Computed values

Ru(0001) (clean surface), reaction NH3 → NH2* + H*, 1.01 nm² periodic slab model
functional: rev-vdW-DF2//r2SCAN+rVV10
remark: not checked against measurements
reaction energy to the adsorbed products, relative to the separated reactants: -1.33 eV

surface reaction Al(N(CH3)2)(C2H5)(ads) → Al(C2H5)(ads) + N(CH3)2(ads) on Al-terminated γ-TiAl(110)
functional: r2SCAN+rVV10//rev-vdW-DF2
remark: this method puts whole depositions too far uphill; the slab's lower magnetic state isn't used
ΔE_rxn (species adsorbed separately): 0.24 eV

the reaction CHOH* → HCO* + H* on Si-terminated tetragonal MoSi2(112)
functional: rev-vdW-DF2
remark: not checked against measurements; the surface itself rearranges
ΔE_rxn (species adsorbed separately): -0.58 eV

the reaction CH3OH* + O* → CH3O* + OH* on Mo(111)
functional: optB88-vdW//rev-vdW-DF2
remark: not checked against measurements
ΔE_rxn (species adsorbed separately): -0.56 eV